DFT results

Cs4Au2AsBi in Amm2, No. 38 | DFT-PBEsol | calculated widest gap near the Fermi level 0.932 eV | calculated gap between filled and empty levels 0.932 eV
(001)-oriented NaScGe2O6 surface in C2/c, No. 15, t_film = 8.0 Å | HISS | calculated smallest direct gap 4.375 eV
YScAsTe in Cm, No. 8 | MACE-MPA-0 (machine-learned potential) | bulk modulus 67 GPa
CaLaGaSi in Amm2, No. 38, neutral Ca monovacancy (V_Ca), 28 atoms per supercell | DFT-r2SCAN | mean outward shift of the defect site's first shell of neighbours 0.071 Å | largest shift of a host atom 0.195 Å
Nb3WSeTe7 in Cm, No. 8, Nb-site Ta (Ta_Nb) (site 2 of 3), substitution level 1/9 | rVV10 | substitution energy 0.39 eV
CsUTiTe5 in Pmma, No. 51 | PBEsol+SOC | density of states within about 0.4 eV of the Fermi level 0.884 states/eV per atom | largest spin moment on one atom 1.294 μB | largest orbital moment on one atom, in size 1.758 μB
La3CuSiS7 in P63, Bi substituting for S (site 2 of 3), 1 in 14 | DFT (LDA) (remark: doubtful: the moment doesn't fit the electron count, so bands are partly filled on this k-mesh) | net spin moment of the cell 0.521 μB | largest spin moment on one atom 0.241 μB
Nb3Se4 in P63/m, Rh substituting for Nb, 16.7% Rh | GFN1-xTB (tight binding) | density of states within about 0.4 eV of the Fermi level 0.862 states/eV per atom
YNiF5 in C2/c, No. 15 | DFT-PBEsol (remark: not the ground state) | shear modulus (Hill average) 37.51 GPa | Young's modulus (Hill average) 100.1 GPa | largest spin moment on one atom 1.690 μB | Poisson's ratio (Hill average) 0.334 | longitudinal speed of sound in a polycrystal 6.063 km/s | transverse speed of sound in a polycrystal 3.027 km/s
(100)-oriented YNiGe3 surface in Cmmm, No. 65, t_film = 8.1 Å | DFT (LDA) (remark: doubtful: it includes the strain energy of another functional's geometry) | surface energy 1.44 J/m²
(100)-oriented Ag2Cu3 surface in P4/mmm, No. 123, t_film = 9.7 Å | DFT-HSE06 | calculated band gap 0.00 eV
Ta5NbCd4 in Cmmm | MS-PBEl (remark: doubtful: it includes the strain energy of another functional's geometry) | formation energy 0.15 eV per atom
beta′-Mg9Si5 | DFT-r2SCAN | formation energy -0.13 eV per atom
PdAuIn2 in P-3m1, (10-10) surface, 7.3 Å film | r2SCAN+SOC | work function 3.95 eV
(001)-oriented Ir2CoGe4 surface in C2/m, No. 12, t_film = 11.1 Å | SevenNet-l3i5 (machine-learned potential) | surface energy 1.00 J/m²
MgIn2Te4 in Ama2 | DFT-HSE06 | electron effective mass 0.15 electron masses
(100)-oriented KAuTe2 surface in P4/mbm, No. 127, t_film = 8.0 Å | DFT-HSE06 | calculated band gap 1.67 eV
MoSiC2 in P-4m2, No. 115, Mo-site Cr (Cr_Mo), with 12.5% chromium | DFT-PBEsol | lattice constant a 3.115 Å | lattice constant c 4.743 Å | mean distance from the doped site to its 4 nearest neighbours 1.963 Å | change in volume per atom -0.985 %
(11-20)-oriented CaMg5As4 surface in P-3m1, No. 164, t_film = 8.6 Å | DFT-HSE06 | surface energy 0.82 J/m²
(100)-oriented Cs2PbF2Cl2 surface in I4/mmm, No. 139, t_film = 9.7 Å | DFT-r2SCAN | electron affinity 1.20 eV
orthorhombic CuGeO3 in Pmma, No. 51, O-site P (P_O) (3-fold site), substitution level 1/24 | r2SCAN+D3(BJ) (remark: not the ground state; doubtful) | substitution energy 4.28 eV
CsRbLa2O4 in P-6m2 | r2SCAN+D4 | volume 20.3 Å³ per atom
Si13C in Imm2, No. 44, neutral Si interstitial (Si_i), 28-atom supercell, C-rich conditions | DFT-r2SCAN | formation energy 1.77 eV
(110)-oriented CoCuAl2 surface in Fm-3m, No. 225, t_film = 10.2 Å | DFT-r2SCAN | work function 4.78 eV